DFT results

| compound | case | functional | remark | ¹⁷O quadrupole coupling C_Q (eQV_zz/h) [MHz] |
|---|---|---|---|---|
| InGaZnO$_4$ in the amorphous phase | O atom (bonded to 2 Ga and 1 Zn; 3.94 Å from the defect) at an O vacancy holding one H (charge +1; as H on metal; the missing O was bonded to 2 In and 1 Ga; nearest metals Ga at 1.8 Å, In at 2.2 Å, In at 3.0 Å, Ga at 3.7 Å and Ga at 3.7 Å) | HSE06 on r2SCAN geometries | such values missed their lab check; a learned potential made the glass | 5.66 |